[DFT (r2SCAN)] CrSnSe2 (P1, #1): Cr–Se nearest-neighbor distance = 2.53 Å, Sn–Se nearest-neighbor distance = 2.66 Å
[DFT (r2SCAN)] Li2ZrSn3S6 (C2/m): hole mass 7° off [101] = 0.18 m_0, hole mass 6° off [10−1] = 0.37 m_0, hole eff. mass (b direction) = 0.45 m_0
[r²SCAN+U] FeInGaF6 (C2, #5): 4s orbital population per Ga atom (occupied states) = 0.4, occupied Ga 4s band center relative to the valence band maximum = -8.28 eV, 4p orbital population per Ga atom (occupied states) = 0.6, occupied Ga 4p band center relative to the valence band maximum = -6.32 eV, 2p orbital population per F atom (occupied states) = 5.6, occupied F 2p band center relative to the valence band maximum = -5.14 eV
[DFT (r2SCAN)] SmAgSi (P-62m, #189): 5d orbital population per Sm atom (occupied states) = 2.2, occupied Sm 5d band center relative to the Fermi level = -2.40 eV, 4d orbital population per Ag atom (occupied states) = 9.7, occupied Ag 4d band center relative to the Fermi level = -5.10 eV, 3p orbital population per Si atom (occupied states) = 3.2, occupied Si 3p band center relative to the Fermi level = -2.22 eV
[r²SCAN+U] KVO(PO4) (Pna21, #33): 3p orbital population per K atom (occupied states) = 6.0, occupied K 3p band center relative to the valence band maximum = -12.44 eV, 3d orbital population per V atom (occupied states) = 2.9, occupied V 3d band center relative to the valence band maximum = -3.54 eV, 3p orbital population per P atom (occupied states) = 1.0, occupied P 3p band center relative to the valence band maximum = -6.22 eV
[DFT (r2SCAN)] UC10O2N2H10Cl4 (P-1, #2): r2SCAN-calculated gap in the absence of spin-orbit effects = 2.48 eV
[DFT (r2SCAN)] Y4ZnInAl2 (R-3m, #166): magnitude of the In quadrupole coupling constant = 10.7 MHz, maximum indium nuclear quadrupole resonance (NQR) frequency = 1.79 MHz, EFG Vzz (Al) = 0.13 ×10²¹ V/m², asymmetry parameter of the electric field gradient at Al = 0.00, magnitude of the Al quadrupole coupling constant = 0.467 MHz, maximum aluminum nuclear quadrupole resonance (NQR) frequency = 0.140 MHz
[DFT (r2SCAN)] Be2(BO3)Cl (R-3c, #167): B–O nearest-neighbor distance = 1.37 Å, Be–O nearest-neighbor distance = 1.60 Å, Be–Cl nearest-neighbor distance = 2.13 Å
[r²SCAN+rVV10] La5As4Te (C2/m, #12): lightness in the CIE L*a*b* color space = 64, color coordinate a* = 2, b* value = 1, C* = 2
[hybrid DFT (HSE06)] MgInVCl6 (C2, #5): maximum absolute site-projected moment within V spheres = 1.76 Bohr magnetons
[DFT (r2SCAN)] Ta5Nb4V (P4/mmm, #123): V/N = 17.7 Å^3/atom
[DFT (r2SCAN)] SrLaAu2 (Fm-3m): electronic density of states at the Fermi level N(EF) = 0.77 per eV per atom
[r²SCAN+rVV10] Bi-II: partial DOS of Bi 6s states at EF per eV and Bi atom = 0.041, partial DOS of Bi 6p states at EF per eV and Bi atom = 0.46
[r²SCAN+rVV10] La2YScSe6 (P21/c, #14): shear modulus = 29.4 GPa, Young's modulus (Y) = 76.5 GPa, Poisson's ratio (μ) = 0.30, D_calc = 5.48 g/cm³, bulk modulus of elasticity = 62.0 GPa, universal elastic anisotropy (AU) = 0.51
[DFT (r2SCAN)] MnPd6Te (P4/mmm, #123): shear modulus = 42.6 GPa, Young's modulus (Y) = 117 GPa, Poisson's ratio (μ) = 0.37, D_calc = 10.8 g/cm³, bulk modulus of elasticity = 154 GPa, universal elastic anisotropy (AU) = 0.78
[r²SCAN+rVV10] orthorhombic CaBr2: energy separation ΔE to the next valence band = 0.00 eV